Computed values

formula	case	theory	remark	result
hydroxylated wz-ZnO(0001) (5.6 μ-OH nm⁻²)	surface Zn atom (bonded to 3 O, and to O of the adsorbate; 1.4 Å below the adsorbate-free surface's top heavy atom) beside the adsorbed product of the step O-InMe2* + H2O → O-InMe(OH)* + CH4 (earlier: InMe3 binds at O-H and loses Me as CH4), areal coverage of 0.92 per square nanometer	r2SCAN ΔSCF on r2SCAN+rVV10 geometries	its lab check passed, but had no case like this; the slab has an unscreened polarization field; the slab's own field lowers the top's lines by roughly 0.2 eV against the substrate's; the product may have lower forms	core-level Zn 2p3/2 binding-energy shift (relative to the substrate's own line) -0.06 eV; initial-state part of the Zn 2p3/2 shift (relative to the substrate's own line) -0.22 eV
pristine am-InGaZnO4 surface	surface Zn atom (bonded to 3 O, and to O of the adsorbate; 1.7 Å below the adsorbate-free surface's top heavy atom) beside intact adsorbed RuO4, areal coverage of 0.86 per square nanometer	PBEsol ΔSCF on r2SCAN+rVV10 geometries	its lab check passed, but had no case like this; one small patch, and a learned potential made the glass	core-level Zn 2p3/2 binding-energy shift (relative to the substrate's own line) 0.57 eV